{"formula": "triclinic C38H22Br2N2O6Zn", "sg": "P-1", "xc": "r2SCAN+rVV10", "m_e* [m_e]": 4.60}
{"formula": "Cs2AgCaBr5", "sg": "Cmc21", "xc": "r2SCAN+rVV10", "per-atom electron population of the occupied Cs(5p) states": 6.0, "occupied Cs 5p band center relative to the valence band maximum [eV]": -7.12, "per-atom electron population of the occupied Ag(4d) states": 9.9, "occupied Ag 4d band center relative to the valence band maximum [eV]": -2.06, "per-atom electron population of the occupied Br(4p) states": 5.7, "occupied Br 4p band center relative to the valence band maximum [eV]": -1.90}
{"formula": "monoclinic S4VZr", "sg": "C2/m", "xc": "r2SCAN+rVV10", "resistivity–mean free path product along the worst axis [×10⁻¹⁶ Ω m²]": 459, "degree of spin polarization of the current [%]": 100}
{"formula": "tetragonal Ca5PdPt2", "sg": "I4/mcm", "xc": "r2SCAN", "shear modulus G [GPa]": 19.2, "Young's modulus (Y) [GPa]": 50.5, "Poisson's ratio σ": 0.32, "density ρ [g/cc]": 5.61, "bulk modulus B [GPa]": 46.0, "universal anisotropic index": 0.26}
{"formula": "Na4Se3S", "sg": "P3m1", "xc": "r2SCAN", "per-atom electron population of the occupied Se(4p) states": 4.8, "occupied Se 4p band center relative to the valence band maximum [eV]": -2.22, "per-atom electron population of the occupied S(3p) states": 4.8, "occupied S 3p band center relative to the valence band maximum [eV]": -2.55}
{"formula": "orthorhombic Ag6InMg", "sg": "Amm2", "xc": "r2SCAN", "interband imaginary permittivity ε″ at 3 eV": 4.3, "interband imaginary permittivity ε″ at 5 eV": 3.6}
{"formula": "YScPt2Ga4", "sg": "Amm2", "xc": "r2SCAN", "smallest gallium–gallium separation d_min [Å]": 2.57, "nearest-neighbour bond length d(Pt–Ga) [Å]": 2.58, "nearest-neighbour bond length d(Sc–Pt) [Å]": 2.86, "nearest-neighbour bond length d(Y–Pt) [Å]": 2.86}
{"formula": "K6Mn3Br14", "sg": "P3", "xc": "r2SCAN+U+rVV10", "volume per atom [Å³ per atom]": 33}
{"formula": "triclinic C5H6N6S4", "sg": "P-1", "xc": "r2SCAN+rVV10", "calculated band gap E_g [eV]": 2.6}
{"formula": "orthorhombic Ir5Nb2Ni", "sg": "Amm2", "xc": "r2SCAN", "bare Drude plasma energy [eV]": 3.75, "lowest unscreened intraband plasma energy over electric-field directions [eV]": 3.36, "lowest plasmon energy [eV]": 13.99, "solar-weighted absorptance of an optically thick sample [%]": 40, "light transmittance τ_v of a 10 nm layer [%]": 12, "width of the hyperbolic region [eV]": 0.00}
{"formula": "orthorhombic GeV6W", "sg": "Amm2", "xc": "r2SCAN", "mean Bader atomic volume of vanadium [Å³]": 11.8, "mean Bader atomic volume of tungsten [Å³]": 19.9, "mean Bader atomic volume of germanium [Å³]": 18.1}
{"formula": "tetragonal As2Co2Cs", "sg": "I4/mmm", "xc": "r2SCAN", "Fermi-level DOS projected onto Co 3d orbitals (per eV per Co atom)": 0.52, "Fermi-level DOS projected onto As 4s orbitals (per eV per As atom)": 0.003, "Fermi-level DOS projected onto As 4p orbitals (per eV per As atom)": 0.29}
{"formula": "orthorhombic MoPtRh", "sg": "Imm2", "xc": "r2SCAN", "interband imaginary permittivity ε″ at 3 eV": 31, "interband imaginary permittivity ε″ at 5 eV": 7.4}
{"formula": "rhombohedral LaMgPt2", "sg": "R-3m", "xc": "r2SCAN", "L* value": 77, "a* value": 7, "b*": -1, "metric chroma C*_ab": 7}
{"formula": "triclinic Co4IrNi7", "sg": "P-1", "xc": "r2SCAN", "stiffness coefficient c45 [GPa]": 3.4, "stiffness coefficient c46 [GPa]": 42.7, "stiffness coefficient c56 [GPa]": -1.3}
{"formula": "tetragonal As2Pd7Te", "sg": "I4/mmm", "xc": "r2SCAN", "mean Bader atomic volume of palladium [Å³]": 16.9, "mean Bader atomic volume of arsenic [Å³]": 14.6, "mean Bader atomic volume of tellurium [Å³]": 20.4}
{"formula": "rhombohedral AmLaN2", "sg": "R-3m", "xc": "r2SCAN", "net magnetic moment μ [Bohr magnetons per atom]": 1.5}
{"formula": "monoclinic Sr2CmOsO6", "sg": "P2_1/c", "xc": "r2SCAN", "effective DOS N_v (T = 300 K) [cm^-3]": 1.3e+20, "spacing between the uppermost valence band and the next one of like spin [eV]": 0.00, "energy distance to the opposite-spin VBM [eV]": 0.44}
{"formula": "rhombohedral GdO2Rb", "sg": "R-3m", "xc": "r2SCAN", "stiffness coefficient c11 [GPa]": 183, "stiffness coefficient c12 [GPa]": 54.5, "stiffness coefficient c13 [GPa]": 35.7, "stiffness coefficient c33 [GPa]": 142, "stiffness coefficient c44 [GPa]": 31.5, "stiffness coefficient c14 [GPa]": 5.3}
{"formula": "cubic AlB3Fe10", "sg": "Fm-3m", "xc": "r2SCAN", "stiffness coefficient c11 [GPa]": 291, "stiffness coefficient c12 [GPa]": 135, "stiffness coefficient c44 [GPa]": 85.7}
{"formula": "TlCd2MnBr8", "sg": "P-1", "xc": "r2SCAN+U+rVV10 shifted to the HSE06 gap", "calculated absorption edge offset above E_g [eV]": 0.03, "absorption threshold for vertical transitions at α = 10 μm⁻¹ [eV]": 0.99}
{"formula": "monoclinic CoGa2Y2", "sg": "C2/m", "xc": "r2SCAN", "remark": "metallic, and in good metals electrons carry most of the heat", "B/G": 1.69, "longitudinal wave velocity [km/s]": 4.71, "transverse acoustic velocity [km/s]": 2.71, "average sound velocity [km/s]": 3.01, "Debye temperature [K]": 326, "κ_L,min [W/m-K]": 0.75}
{"formula": "orthorhombic La2MnNi2", "sg": "Immm", "xc": "r2SCAN", "resistivity–mean free path product along the worst axis [×10⁻¹⁶ Ω m²]": 32.0}
{"formula": "orthorhombic AgCa2GeSi2", "sg": "Fmmm", "xc": "r2SCAN", "calculated band gap E_g [eV]": 0.0}
{"formula": "monoclinic C10H12N8S2Zn", "sg": "C2/c", "xc": "r2SCAN+rVV10", "E above hull [meV per atom]": 212, "atomization energy per atom [eV atom⁻¹]": 4.63, "density ρ [g/cc]": 1.62}
{"formula": "monoclinic B2CuO6Sr2", "sg": "C2/m", "xc": "r2SCAN", "B/G": 2.47, "longitudinal wave velocity [km/s]": 5.21, "transverse acoustic velocity [km/s]": 2.67, "average sound velocity [km/s]": 2.99, "Debye temperature [K]": 390, "κ_L,min [W/m-K]": 1.1}
{"formula": "rhombohedral Th2Zn17", "sg": "R-3m", "xc": "r2SCAN", "smallest zinc–zinc separation d_min [Å]": 2.56, "nearest-neighbour bond length d(Th–Zn) [Å]": 3.13}
{"formula": "orthorhombic Ga2NTa4", "sg": "Pbam", "xc": "r2SCAN", "density of electronic states at ε_F [per eV per atom]": 0.32}
{"formula": "trigonal BaMnO8V2", "sg": "P-3", "xc": "r2SCAN+U", "m_e* in the ab plane [m_e]": 9.2}
{"formula": "rhombohedral AsPt3Te4Y8", "sg": "R-3m", "xc": "r2SCAN+rVV10", "Drude plasma energy ħΩ_p [eV]": 2.14, "Fermi-surface rms average of v_F [×10⁵ m/s]": 2.49, "figure of merit ρ_0λ [×10⁻¹⁶ Ω m²]": 30.0, "lowest plasma frequency ω_p [eV]": 1.84, "largest principal plasma frequency [eV]": 2.64, "resistivity–mean free path product along the best axis [×10⁻¹⁶ Ω m²]": 23.1}
{"formula": "monoclinic GaAsO4·H2O", "sg": "C2/c", "xc": "r2SCAN", "E above hull [meV per atom]": 0.0, "atomization energy per atom [eV atom⁻¹]": 4.19, "density ρ [g/cc]": 4.16}
{"formula": "Ca3Rh2Ag", "sg": "P4/mmm", "xc": "r2SCAN", "Fermi-level DOS projected onto Ca 3d orbitals (per eV per Ca atom)": 0.21, "Fermi-level DOS projected onto Rh 4d orbitals (per eV per Rh atom)": 0.42, "Fermi-level DOS projected onto Ag 4d orbitals (per eV per Ag atom)": 0.023}